First-principles data

compound; case; theory; remark; result
interstitial O at the asymmetric 35.4° grain boundary (1 -4 1)/(-11 -4 5) (Σ27) in bcc Mo; site ranked 64 of 87 from the most stable by a learned potential, 0.79 solute atoms per nm²; PBEsol + Landauer transport; "the same calculation in r2SCAN missed its lab check on pure metals' clean boundaries; the solute changed the boundary's structure"; "ΔRA relative to the clean boundary 0.125 fΩ m²; RA product 1.03 fΩ m²; electron reflection coefficient R (mean), (1 -4 1) side incidence 56.9 %; electron reflection coefficient R (mean), (-11 -4 5) side incidence 56.3 %; Landauer conductance per unit area 0.5471 ×10¹⁵ S/m²"
C at an asymmetric GB (misorientation angle 70°, planes (10 -6 -4 1)/(8 -6 -2 -9)) in Ru (hcp); lowest arrangement found, 7.94 solute atoms per nm²; LAK + Landauer transport; "the same calculation in r2SCAN missed its lab check on pure metals' clean boundaries; the solute changed the boundary's structure"; "ΔRA relative to the clean boundary 0.114 fΩ m²; RA product 0.879 fΩ m²; electron reflection coefficient R (mean), (10 -6 -4 1) side incidence 55.5 %; electron reflection coefficient R (mean), (8 -6 -2 -9) side incidence 60.8 %; Landauer conductance per unit area 0.6612 ×10¹⁵ S/m²"
fcc Cu Σ3(112)[1-10] symmetric tilt GB with N solute; interstitial, 1.6 solute atoms per nm²; LAK + Landauer transport; "the same calculation in r2SCAN missed its lab check on pure metals' clean boundaries; may not be converged"; "ΔRA relative to the clean boundary 0.262 fΩ m²; RA product 0.371 fΩ m²; mean electron reflectivity 29.4 %; Landauer conductance per unit area 0.7931 ×10¹⁵ S/m²"
F solutes at the symmetric Σ11 (113)[1-10] tilt boundary in fcc Rh; substituting for Rh, 1.19 solute atoms per nm²; PBEsol + Landauer transport; "the same calculation in r2SCAN missed its lab check on pure metals' clean boundaries; may not be converged"; "ΔRA relative to the clean boundary 0.053 fΩ m²; RA product 0.254 fΩ m²; mean electron reflectivity 37.4 %; Landauer conductance per unit area 1.470 ×10¹⁵ S/m²"
Mo at the Σ5 (310)[001] symmetric tilt grain boundary in fcc Ir; substituting for Ir, 1.07 solute atoms per nm²; r2SCAN + Landauer transport; "this method missed its lab check on pure metals' clean boundaries; may not be converged"; "ΔRA relative to the clean boundary 0.042 fΩ m²; RA product 0.831 fΩ m²; mean electron reflectivity 62.9 %; Landauer conductance per unit area 0.7576 ×10¹⁵ S/m²"
CsCl-type NiAl bicrystal with Mo-for-Al substitution at its Σ5 (310)[001] symmetric tilt boundary; 1.29 solute atoms per nm²; PBEsol + Landauer transport; "the same calculation in r2SCAN missed its lab check on pure metals' clean boundaries; may not be converged"; "ΔRA relative to the clean boundary 0.275 fΩ m²; RA product 0.831 fΩ m²; mean electron reflectivity 45.5 %; Landauer conductance per unit area 0.5479 ×10¹⁵ S/m²"